Computed values

HSE06 predicts that the V$_\text{Al}$–Zr$_\text{Al}$ complex in AlN (aluminum nitride) (charge +1, spin 3/2, about Cs symmetry, nucleus: N with 3 Al at 1.89 to 1.94 Å and 1 Zr at 2.93 Å, 3.55 Å from the atom with the most spin) (remark: the ground state is unsure) has an isotropic ¹⁴N hyperfine coupling a of 9.60 MHz, an axial ¹⁴N hyperfine coupling b (A∥ = a + 2b) of 12.2 MHz, a quadrupole coupling eQVzz/h of ¹⁴N of 5.20 MHz, a field-gradient asymmetry η of 0.09, a net spin on the atom (in its Voronoi cell) of 0.814 electrons and a net s spin on the atom (in its PAW sphere) of 0.020 electrons.